First-principles data

r2SCAN+rVV10 predicts that Bi2Sn3Te2S4 (space group R-3m) has a compression modulus of 40 GPa.
r2SCAN+rVV10 predicts that BiAl3Te3 (space group Cm) has a compression modulus of 37 GPa.
r2SCAN gives Mn4GeSi3 (space group R3) a compression modulus of 169 GPa.
r2SCAN predicts that Ba3Si2B6O16 (space group P-1) has a compression modulus of 87 GPa.
r2SCAN+U predicts that Sr4Ni2O7 (space group Cmce) has a compression modulus of 109 GPa.
r2SCAN predicts that CuZr2N3 (space group Immm) has a compression modulus of 185 GPa.
r2SCAN gives Ti3Mo18Re6Se32 (space group P1) a compression modulus of 49 GPa.
r2SCAN+U predicts that AgNiFeSnO5 (space group Cmc2_1) has a compression modulus of 154 GPa.